Calculated properties

| formula | case | theory | remark | result |
|---|---|---|---|---|
| macedonite (lead titanium oxide) | Mn_{Pb} | r²SCAN | - | d_NN(Mn–O) at q = +1 1.87 angstrom; off-centre displacement of the Mn atom at charge +1 1.20 angstrom |
| amorphous In-Ga-Zn oxide (In:Ga:Zn = 4:2:3) | O atom (neighbours Ga at 1.81 Å (which has 3 O), Ga at 1.84 Å (4 O), Zn at 1.98 Å (4 O); 2.88 Å from the defect) at an O vacancy holding one H (charge -1; as H on metal; the missing O was bonded to 2 In and 1 Ga; nearest metals In at 1.8 Å, In at 1.8 Å, Ga at 2.1 Å, In at 3.1 Å and Ga at 3.2 Å) | r²SCAN ΔSCF | not checked against measurements; a learned potential made the glass; it may ionize in a larger cell; metals trap two of the electrons, and in HSE06 such forms are almost never as stable as charge +1; without the cell's charged background, about 0.2 eV higher per unit of positive charge | core-electron binding energy shift ΔCEBE of O 1s from the O mean in the defect-free film 0.38 eV |
| gaseous Mo(CO)2 | name: dicarbonylmolybdenum | B2GP-PLYP-D3(BJ)//ωB97X-D3(BJ) | this method's mean absolute error is over its lab check's limit; a ground state's spin is unsure | electron affinity (adiabatic) 1.35 eV |
| gaseous VPhCl3 | name: trichloro(phenyl)vanadium | binary-encounter-Bethe (BEB) theory on Hartree-Fock orbitals with an ωB97M-V threshold | not checked against measurements | peak value of the total electron ionisation cross-section Q_ion 23.5 Å²; electron energy at which the ionization cross section peaks 76 eV |